Compound & Space group & System & Method & ZPL energy for hole capture by the 0 charge state [eV] & Franck-Condon shift d$_{FC}$ for capture of a hole by a center of charge 0 [eV] & Mean energy of the phonons coupled to hole capture by a centre of charge 0 [meV] & Huang–Rhys factor S (lower bound, hole capture, q = 0) & Classical nonradiative hole-trapping barrier (defect charge 0 before capture) [eV] & PL FWHM (300 K, hole capture, initial charge 0) [eV] \\
\hline
MgZnO2 & Pmc21 & Ru on Mg's site, an ordered alloy & r²SCAN with HSE06 band edges & 2.94 & 1.00 & 49 & 20.4 & 0.94 & 0.61 \\